{"compound": "BSeF", "space_group": "Amm2", "system": "keeping the BSF lattice", "method": "rVV10", "lowest zone-center optical phonon frequency (negative if imaginary) [cm⁻¹]": 93.46}
{"compound": "ordered Mg₀.₅Zn₀.₅S", "space_group": "I-42d", "method": "PBEsol", "lowest zone-center optical phonon frequency (negative if imaginary) [cm⁻¹]": 97.03, "mean clamped-ion dielectric constant": 5.012, "mean long-wavelength refractive index": 2.239, "birefringence n∥ − n⊥ relative to the optic axis": 0.017}